[r²SCAN+rVV10 with HSE06 band edges] PbZrO3(011) on top of 6H SiC(10-10): band offset VBM(film) − VBM(substrate) = -1.31 eV, band offset CBM(film) − CBM(substrate) = -0.691 eV
[r²SCAN+rVV10 with HSE06 band edges] I41/a CaWO4(001) on P4/mmm TlAlF4(001): band offset VBM(film) − VBM(substrate) = -1.37 eV, band offset CBM(film) − CBM(substrate) = -1.05 eV
[r²SCAN+rVV10 with HSE06 band edges] tetragonal ZrO2(001) on top of rhombohedral Ga2O3(01-12): band offset VBM(film) − VBM(substrate) = -0.509 eV, band offset CBM(film) − CBM(substrate) = 0.549 eV; vs measured: the interface of Ga2O3 with ZrO2: valence band offset 0.3 eV (ZrO2's edge is the higher, Ga2O3 is beta phase); the interface of ZrO2 with Ga2O3 (β): conduction band offset 1.2 eV (in size, (-201) face, ZrO2 by ALD)
[r²SCAN+rVV10 with HSE06 band edges] BiOBr(001) on top of GaAs(110), lattice match 2: band offset VBM(film) − VBM(substrate) = -2.75 eV, band offset CBM(film) − CBM(substrate) = -1.26 eV
[r²SCAN+rVV10 with HSE06 band edges] HgF2(111) on top of rhombohedral Al2O3(0001): band offset VBM(film) − VBM(substrate) = -0.402 eV, band offset CBM(film) − CBM(substrate) = -6.11 eV
[r²SCAN+rVV10 with HSE06 band edges] R-3m RbErO2(10-14) on R-3m NaTmS2(0001) (remark: 4f levels left out): band offset VBM(film) − VBM(substrate) = -0.595 eV, band offset CBM(film) − CBM(substrate) = 1.33 eV
[r²SCAN+rVV10 with HSE06 band edges] Bi12GeO20(110) on top of ferroelectric orthorhombic HfO2(110): band offset VBM(film) − VBM(substrate) = 0.366 eV, band offset CBM(film) − CBM(substrate) = -2.30 eV
[r²SCAN+rVV10 with HSE06 band edges] Ba2SnO4(001) on top of ZrSiO4(110): band offset VBM(film) − VBM(substrate) = 1.49 eV, band offset CBM(film) − CBM(substrate) = -0.577 eV
[r²SCAN+rVV10 with HSE06 band edges] BaCO3(101) on top of CuCl(110): band offset VBM(film) − VBM(substrate) = -1.39 eV, band offset CBM(film) − CBM(substrate) = 2.51 eV
[r²SCAN+rVV10 with HSE06 band edges] Cmc21 Al4CO4(010) on I41/amd HfSiO4(110): band offset VBM(film) − VBM(substrate) = 0.565 eV, band offset CBM(film) − CBM(substrate) = -1.52 eV
[r²SCAN+rVV10 with HSE06 band edges] KMgH3(110) on top of CuGaSe2(101), lattice match 2: band offset VBM(film) − VBM(substrate) = -1.75 eV, band offset CBM(film) − CBM(substrate) = 0.504 eV
[r²SCAN+rVV10 with HSE06 band edges] LiZnP(110) on top of tetragonal GeO2(110): band offset VBM(film) − VBM(substrate) = 2.65 eV, band offset CBM(film) − CBM(substrate) = 0.756 eV
[r²SCAN+rVV10 with HSE06 band edges] AgCl(100) on top of SnF4(001): band offset VBM(film) − VBM(substrate) = 4.77 eV, band offset CBM(film) − CBM(substrate) = 1.58 eV
[r²SCAN+rVV10 with HSE06 band edges] Si2N2O(110) on top of TiO2(110) (P42/mnm): band offset VBM(film) − VBM(substrate) = 1.27 eV, band offset CBM(film) − CBM(substrate) = 4.54 eV
[r²SCAN+rVV10 with HSE06 band edges] Pnma LaYO3(110) on Fd-3m ZnGa2O4(111), fit 3: band offset VBM(film) − VBM(substrate) = -0.256 eV, band offset CBM(film) − CBM(substrate) = 1.68 eV
[r²SCAN+rVV10 with HSE06 band edges] Bi2Se3O10(100) on top of CuInSe2(101): band offset VBM(film) − VBM(substrate) = -3.90 eV, band offset CBM(film) − CBM(substrate) = 0.0479 eV